Simulation summary

With DD-r2SCAN, we obtain for a sulfur substitutional on carbon (SC) in 4H-silicon carbide (on the hexagonal site of C, net spin 0 μB at charge +2 and 1 μB at charge +1) an ε(2+/1+) − Ev of 2.68 eV and an Ec − ε(2+/1+) of 0.82 eV.
With rev-vdW-DF2, we obtain for C on S's site beside C on S's site in the same plane in free-standing monolayer 2H-MoS2 (remark: such values missed their lab check) an ε(1+/0) − Ev of -0.29 eV, an Ec − ε(1+/0) of 2.01 eV, a vacuum-aligned ε(+1/0) of -6.45 eV, an ε(0/1-) − Ev of 1.24 eV, an Ec − ε(0/1-) of 0.49 eV and a vacuum-aligned ε(0/-1) of -4.92 eV.
With r2SCAN, we obtain for O at an interstitial site in amorphous In-Ga-Zn oxide (In:Ga:Zn = 4:2:3 at. ratio) (at a site where it rests at charge 0 as a peroxide ion, with O bonded to Ga at 1.92 Å, Zn at 2.08 Å, and O bonded to Zn at 1.94 Å, Zn at 1.99 Å) (remark: a learned potential made the glass; not checked against measurements, and a related check on crystals missed; one site in one model) an ε(0/2-) − Ev of 0.52 eV.
Calculations on interstitial Zn in wurtzite BeO (P63mc) with G₀W₀@r2SCAN + r2SCAN relaxation energies (remark: a lower state may be missing; the host's gap may be too narrow; the guest may have taken a host atom's site; not converged with the cell's size; not checked against measurements) yield an ε(2+/1+) − Ev of 6.69 eV and an ε(1+/0) − Ev of 7.07 eV.
Calculations on a lanthanum substitutional on hafnium (LaHf) in ordered Hf₀.₅Zr₀.₅O₂ (Cmmm, no. 65) with DD-RSH-CAM (remark: less sure for a partly filled d or f shell; a lower state may be missing; this method missed its lab check) yield an ε(0/1-) − Ev of 1.39 eV and an Ec − ε(0/1-) of 5.06 eV.
Calculations on ruthenium at an interstitial site (Ruᵢ) in HfSiO₄ (hafnium orthosilicate) (I4₁/amd, no. 141) with HSE06 (remark: a lower state may be missing; less sure for a partly filled d or f shell; the carriers may be the host's own; a charge may not be stable; the host's gap may be too narrow; this method missed its lab check) yield an ε(2-/4-) − Ev of 6.71 eV and an Ec − ε(2-/4-) of 0.51 eV.
With r2SCAN with HSE06 band edges + a hydrogenic model with r2SCAN's band mass, we obtain for a phosphorus substitutional on indium (PIn) in bixbyite indium sesquioxide (Ia3̄, no. 206) (on the 24d site with 6 O neighbours at a mean 2.19 Å) (remark: the host's gap may be too narrow) an ε(2+/1+) − Ev of 2.50 eV, an Ec − ε(2+/1+) of 0.10 eV, an ε(1+/0) − Ev of 2.58 eV and an Ec − ε(1+/0) of 0.03 eV.
With r2SCAN with HSE06 band edges, we obtain for a calcium substitutional on silicon (CaSi) in zincblende Ge₀.₅Si₀.₅ (remark: not converged with the cell's size; a charge may not be stable) an ε(0/1-) − Ev of 0.54 eV and an Ec − ε(0/1-) of 0.55 eV.
Calculations on a single Cl atom adsorbed on free-standing puckered SnS monolayer with rev-vdW-DF2 (remark: its spin or shape changed in this method; such values missed their lab check) yield an ε(1+/1-) − Ev of 0.44 eV, an Ec − ε(1+/1-) of 1.06 eV and a vacuum-aligned ε(+1/-1) of -4.35 eV.
Calculations on a palladium substitutional on silicon (PdSi) in beta-silicon nitride (P6₃/m, no. 176) with DD-RSH-CAM (remark: less sure for a partly filled d or f shell; a charge may not be stable; the carriers may be the host's own) yield an ε(2+/1+) − Ev of 0.08 eV and an Ec − ε(2+/1+) of 6.80 eV.
With r2SCAN with HSE06 band edges, we obtain for a calcium substitutional on hafnium (CaHf) in t-hafnium dioxide (remark: the host's gap may be too narrow; the carriers probably lie mostly on the host's atoms) an ε(0/2-) − Ev of 1.24 eV and an Ec − ε(0/2-) of 5.12 eV.
Calculations on a molybdenum substitutional on aluminum (MoAl) in Al₇BN₈ (Cm, no. 8) (an ordered alloy, on the 4b site with 4 N neighbours at a mean 1.90 Å) with HSE06 (remark: less sure for a partly filled d or f shell; a charge may not be stable; the host's gap may be too narrow) yield an ε(0/1-) − Ev of 3.86 eV, an Ec − ε(0/1-) of 1.19 eV, an ε(1-/2-) − Ev of 4.04 eV and an Ec − ε(1-/2-) of 1.02 eV.
With HSE06, we obtain for freestanding 1T-HfSe₂ monolayer with one Se adatom (remark: such values missed their lab check) an ε(2+/0) − Ev of -0.26 eV, an Ec − ε(2+/0) of 1.62 eV, a vacuum-aligned ε(+2/0) of -6.40 eV, an ε(0/2-) − Ev of 1.43 eV, an Ec − ε(0/2-) of -0.07 eV and a vacuum-aligned ε(0/-2) of -4.71 eV.
With G₀W₀@r2SCAN + r2SCAN relaxation energies, we obtain for a tantalum substitutional on aluminum (TaAl) in α-aluminum trifluoride (remark: spin-orbit coupling matters here, and is left out; less sure for a partly filled d or f shell; an unsure finite-size correction; the host's gap may be too narrow; not converged with the cell's size; not checked against measurements) an ε(2+/1+) − Ev of 6.33 eV.
Calculations on (O₂)_S defect in isolated 1L 1T-SnS₂ with dielectric-dependent range-separated hybrid r2SCAN (remark: one charge is never the lowest in HSE06 (negative U); such values missed their lab check) yield an ε(2+/1+) − Ev of 1.16 eV, an Ec − ε(2+/1+) of 2.42 eV, a vacuum-aligned ε(+2/+1) of -6.86 eV, an ε(1+/0) − Ev of 0.86 eV, an Ec − ε(1+/0) of 2.72 eV and a vacuum-aligned ε(+1/0) of -7.16 eV.
Calculations on Sb on Se's site in free-standing monolayer 2H-WSe2 with dielectric-dependent range-separated hybrid r2SCAN (remark: such values missed their lab check) yield an ε(1+/0) − Ev of 0.12 eV, an Ec − ε(1+/0) of 2.45 eV, a vacuum-aligned ε(+1/0) of -5.64 eV, an ε(0/1-) − Ev of 0.96 eV, an Ec − ε(0/1-) of 1.62 eV and a vacuum-aligned ε(0/-1) of -4.81 eV.
Calculations on a carbon substitutional on cadmium (CCd) in wurtzite cadmium(II) sulfide with HSE06 yield an ε(2+/1+) − Ev of 1.07 eV, an Ec − ε(2+/1+) of 1.16 eV, an ε(1+/0) − Ev of 2.22 eV and an Ec − ε(1+/0) of 0.01 eV.
With DD-r2SCAN, we obtain for a bismuth substitutional on gallium (BiGa) in β-gallia (C2/m, no. 12) (in its lowest form at each charge) (remark: not checked against measurements) an ε(2+/1+) − Ev of 2.81 eV, a dε(+2/+1)/dP, referenced to the VBM of 19 meV/GPa and a pressure coefficient of the depth of the (+2/+1) charge transition level below the conduction band edge of 25 meV/GPa.
Calculations on a nitrogen-on-gallium antisite (NGa) in wurtzite gallium(III) nitride (P6₃mc, no. 186) (net spin 1 μB at charge +1 and 0 μB at charge 0) with HSE06 yield an ε(1+/0) − Ev of 1.85 eV and an Ec − ε(1+/0) of 1.36 eV.
Calculations on antimony ad-atom on a free-standing GaS sheet one layer thick with r2SCAN+rVV10 (remark: such values missed their lab check) yield an ε(2+/1+) − Ev of -0.82 eV, an Ec − ε(2+/1+) of 3.62 eV, a vacuum-aligned ε(+2/+1) of -7.31 eV, an ε(1+/0) − Ev of 1.09 eV, an Ec − ε(1+/0) of 1.72 eV and a vacuum-aligned ε(+1/0) of -5.41 eV.
With r2SCAN with HSE06 band edges, we obtain for tantalum at an interstitial site (Taᵢ) in CuAu-ordered Ga₀.₅Al₀.₅As (P4̄m2, no. 115) (an ordered alloy) (remark: a lower state may be missing; spin-orbit coupling matters here, and is left out; less sure for a partly filled d or f shell) an ε(2+/1+) − Ev of 0.85 eV, an Ec − ε(2+/1+) of 0.99 eV, an ε(1+/0) − Ev of 1.27 eV and an Ec − ε(1+/0) of 0.58 eV.
With DD-RSH-CAM, we obtain for interstitial Na in YAl3N4 (Cm) (an ordered alloy) (remark: a lower state may be missing; this method missed its lab check) an ε(1+/0) − Ev of 4.08 eV and an Ec − ε(1+/0) of 0.19 eV.
With HSE06, we obtain for Nb on Ge's site in alpha-GeTe (R3m) (remark: spin-orbit coupling matters here, and is left out; less sure for a partly filled d or f shell; this method missed its lab check) an ε(1+/0) − Ev of 0.17 eV and an Ec − ε(1+/0) of 0.56 eV.
Calculations on substitutional vanadium in germanium-I with HSE06 (remark: an unsure finite-size correction; spin-orbit coupling matters here, and is left out; may be too deep; less sure for a partly filled d or f shell; this method missed its lab check) yield an ε(0/1-) − Ev of 0.04 eV and an Ec − ε(0/1-) of 0.72 eV.